We ran DFT (r2SCAN) on KScHf2O6 (Amm2) and found that its E_f is -3.45 eV per atom.
When a sheet of GdYBr6 is calculated with DFT (PBE), the total magnetic moment per atom is 0.88 μB per atom.